Computed values

* Sr3NiSb2O9 (P-3m1): r2SCAN+SOC highest spin magnetic moment among all atomic sites 1.686 μB, highest atom-resolved orbital moment m<sub>L</sub> in absolute value 0.088 μB